Simulation summary

formula  space group  functional  plasma frequency [eV]  rms Fermi velocity [×10⁵ m/s]  resistivity times mean free path [×10⁻¹⁶ Ω m²]  lowest plasma frequency [eV]  highest plasma frequency [eV]  resistivity times mean free path along best axis [×10⁻¹⁶ Ω m²]
CaScPd2Al4  Amm2  r²SCAN  4.25  5.03  14.6  3.89  4.73  12.6
Gd2RhAu  Amm2  r²SCAN  3.87  4.58  16.3  3.33  4.11  14.5
SrIrIn2  Cmcm  r²SCAN  4.14  5.82  17.6  2.79  4.75  13.3
Sr2IrP  Amm2  r²SCAN+rVV10  2.01  3.84  50.5  1.02  3.14  22.1